Simulation summary

Within r²SCAN+rVV10 with independent particles and HSE06's gap, where absorption reaches 1 per μm, trigonal AsHgMoPSe2 (P3m1) (gap: HSE06, wavelength: 954, thickness: 500) is found to have an absorption onset (α = 1 μm⁻¹) of 1.23 eV.

orthorhombic GaMnS4Sc (Pnma) (gap: HSE06, wavelength: 589, thickness: 500) was studied in r²SCAN with independent particles and HSE06's gap, where absorption reaches 1 per μm, where its absorption onset (α = 1 μm⁻¹) equals 2.82 eV.

Within r²SCAN+U with independent particles and r²SCAN+U's gap, where absorption reaches 1 per μm, monoclinic LaMoO4 (C2/c) (remark: 0.74 eV above the gap) is found to have an absorption onset (α = 1 μm⁻¹) of 1.86 eV.

Within r²SCAN with independent particles and G0W0's gap, where absorption reaches 1 per μm, tetragonal AlO4Sb (I41md) (remark: 0.73 eV above the gap) is found to have an absorption onset (α = 1 μm⁻¹) of 5.22 eV.

orthorhombic Cs2LiO4Ta (Pca21) (gap: HSE06, wavelength: 470, thickness: 500) was studied in r²SCAN with independent particles and HSE06's gap, where absorption reaches 1 per μm (remark: 0.62 eV above the gap), where its absorption onset (α = 1 μm⁻¹) equals 6.53 eV.

Sn3GeS4 (R3) (gap: HSE06, wavelength: 1000, thickness: 500) was studied in r²SCAN with independent particles and HSE06's gap, where absorption reaches 1 per μm (remark: by direct transitions alone, 0.12 eV above the indirect gap), where its absorption onset (α = 1 μm⁻¹) equals 2.01 eV.

Within r²SCAN+rVV10 with independent particles and HSE06's gap, where absorption reaches 1 per μm, Zn2SnSeSCl4 (Pmm2) (remark: by direct transitions alone, 0.58 eV above the indirect gap) is found to have an absorption onset (α = 1 μm⁻¹) of 2.42 eV.

Within r²SCAN with independent particles and G0W0's gap, where absorption reaches 1 per μm, monoclinic GeO6Si2 (C2) (gap: G0W0, wavelength: 589, thickness: 500) (remark: by direct transitions alone, 0.44 eV above the indirect gap) is found to have an absorption onset (α = 1 μm⁻¹) of 8.38 eV.